First-principles data

orthorhombic Zn7S6Te [Imm2] was studied in PET-OMAD-S (machine-learned potential), where its bulk modulus equals 70 GPa.

Within AM05, SrCaNI [P-3m1] is found to have a bulk modulus of 48 GPa.

Within SevenNet-l3i5 (machine-learned potential), rhombohedral Cd3Zn4S7 [R3m] is found to have a bulk modulus of 62 GPa.

orthorhombic La2AuAg3 [Pmm2] was studied in PET-OMat-S (machine-learned potential), where its bulk modulus equals 56 GPa.

Within GGA-PBEsol, MoVSi2 [P2/m] is found to have a bulk modulus of 199 GPa.

Within GGA-PBEsol, cubic Ta3Hg [Pm-3n] is found to have a bulk modulus of 197 GPa.

tetragonal La2MnO4 [I4/mmm] was studied in GGA-PBEsol (remark: not the ground state), where its bulk modulus equals 125 GPa.

Within PET-MAD-S 1.6+D3(BJ) (machine-learned potential), trigonal Mg3CdZn2O6 [P3m1] is found to have a bulk modulus of 127 GPa.

tetragonal Ti3Mo2Rh [P4/mmm] was studied in PET-OMAD-S (machine-learned potential), where its bulk modulus equals 173 GPa.

TiRu2In [Fm-3m] was studied in PET-OMat-S (machine-learned potential), where its bulk modulus equals 186 GPa.

Within GGA-PBEsol, tetragonal ZrAgCd2 [P4/mmm] is found to have a bulk modulus of 98 GPa.

trigonal ScInAl2O6 [P-3m1] was studied in GGA-PBEsol, where its bulk modulus equals 201 GPa.

tetragonal Ta3V3N4 [P4mm] was studied in GGA-PBEsol, where its bulk modulus equals 311 GPa.

Within WC, Mg4ZnO5 [Immm] is found to have a bulk modulus of 151 GPa.

Within PET-OMat-S (machine-learned potential), tetragonal Fe7NiN2 [I4/mmm] is found to have a bulk modulus of 152 GPa.

Within PET-OMat-S (machine-learned potential), tetragonal LuNbSi [P4/nmm] is found to have a bulk modulus of 108 GPa.